DFT results

Zn5Ga8Al (I-4) by DFT (r2SCAN) => average Bader charge of Zn 0.10 e, average Bader charge of Ga -0.15 e, average Bader charge of Al 0.72 e
MgCoMn3O8 (R-3m) by r²SCAN+U => average Bader charge of Co 1.45 e, average Bader charge of Mn 1.97 e, average Bader charge of O -1.14 e
ScNi4B4 (P4_2/nmc, No. 137) by DFT (r2SCAN) => average Bader charge of Sc 1.70 e, average Bader charge of Ni -0.07 e, average Bader charge of B -0.36 e
Ca8Sn2Bi (C2/m, No. 12) by DFT (r2SCAN) => average Bader charge of Ca 1.02 e, average Bader charge of Sn -2.85 e, average Bader charge of Bi -2.44 e
EuLu2Te4 (P2/m, No. 10) by r²SCAN+rVV10 => average Bader charge of Eu 1.42 e, average Bader charge of Lu 1.81 e, average Bader charge of Te -1.26 e
InAlS2 (C2/m) by r²SCAN+rVV10 => average Bader charge of In 0.67 e, average Bader charge of Al 2.34 e, average Bader charge of S -1.51 e
Ca5Bi6O8Cl12 (Immm, No. 71) by DFT (r2SCAN) => average Bader charge of Ca 1.61 e, average Bader charge of Bi 1.92 e, average Bader charge of O -1.27 e, average Bader charge of Cl -0.79 e
BaSb2Xe5F22 (Fmmm) by DFT (r2SCAN) => average Bader charge of Ba 1.82 e, average Bader charge of Sb 3.41 e, average Bader charge of Xe 1.26 e, average Bader charge of F -0.68 e
C10H9ClN2O4 (P21) by r²SCAN+rVV10 => average Bader charge of C 0.34 e, average Bader charge of H 0.14 e, average Bader charge of O -0.85 e, average Bader charge of N -0.48 e, average Bader charge of Cl -0.29 e
BiFeO4 (Cmmm, No. 65) by r²SCAN+U => average Bader charge of Bi 2.62 e, average Bader charge of Fe 1.99 e, average Bader charge of O -1.15 e
Ti2RuAl (P4/mmm, No. 123) by DFT (r2SCAN) => average Bader charge of Ti 1.16 e, average Bader charge of Ru -1.74 e, average Bader charge of Al -0.59 e
C8H20Cl5Hg2N (P-1, No. 2) by r²SCAN+rVV10 => average Bader charge of N -1.00 e, average Bader charge of H 0.05 e, average Bader charge of Hg 0.90 e, average Bader charge of C 0.11 e, average Bader charge of Cl -0.53 e
Ca3Au7Si2 (P2/m) by DFT (r2SCAN) => average Bader charge of Ca 1.48 e, average Bader charge of Au -0.87 e, average Bader charge of Si 0.82 e
Mg4Ir7Ge6 (Im-3m) by DFT (r2SCAN) => average Bader charge of Mg 1.67 e, average Bader charge of Ir -1.03 e, average Bader charge of Ge 0.08 e
cupric ferrite (P4_122, No. 91) by r²SCAN+U => average Bader charge of Cu 1.23 e, average Bader charge of Fe 1.87 e, average Bader charge of O -1.24 e
LaSnSb2 (P4/nmm, No. 129) by r²SCAN+rVV10 => average Bader charge of La 1.47 e, average Bader charge of Sn 0.03 e, average Bader charge of Sb -0.75 e
TaNb(PO4)3 (R3c, No. 161) by DFT (r2SCAN) => average Bader charge of Ta 3.16 e, average Bader charge of Nb 2.70 e, average Bader charge of P 3.92 e, average Bader charge of O -1.47 e
La2Zn3In5 (Ibam, No. 72) by DFT (r2SCAN) => average Bader charge of La 1.44 e, average Bader charge of Zn -0.34 e, average Bader charge of In -0.37 e
U3Ni3Sb4 (I-43d, No. 220) by DFT (r2SCAN) => average Bader charge of U 1.49 e, average Bader charge of Ni -0.62 e, average Bader charge of Sb -0.66 e
Ba2EuBiO6 (P-1, No. 2) by DFT (r2SCAN) => average Bader charge of Ba 1.59 e, average Bader charge of Eu 2.06 e, average Bader charge of Bi 2.58 e, average Bader charge of O -1.30 e
chalcopyrite AgInSe2 (I-42d) by r²SCAN+rVV10 => average Bader charge of Ag 0.33 e, average Bader charge of In 1.14 e, average Bader charge of Se -0.73 e
Sr2Au8Bi (C2/m, No. 12) by DFT (r2SCAN) => average Bader charge of Sr 1.45 e, average Bader charge of Au -0.44 e, average Bader charge of Bi 0.63 e
LiAcOI2 (P4/nmm, No. 129) by r²SCAN+rVV10 => average Bader charge of Li 0.91 e, average Bader charge of Ac 2.19 e, average Bader charge of O -1.45 e, average Bader charge of I -0.82 e
LaGd2Mg3Pd2Au (Amm2, No. 38) by DFT (r2SCAN) => average Bader charge of La 1.27 e, average Bader charge of Gd 1.38 e, average Bader charge of Mg 1.32 e, average Bader charge of Pd -2.41 e, average Bader charge of Au -3.17 e